First-principles data

- O diffusion along the Σ7 (21-30)[0001] symmetric tilt grain boundary in hcp Ru: RPBE (remark: the same calculation in r2SCAN missed its lab check) segregation energy from its most stable site in bulk Ru (negative if bound) -1.91 eV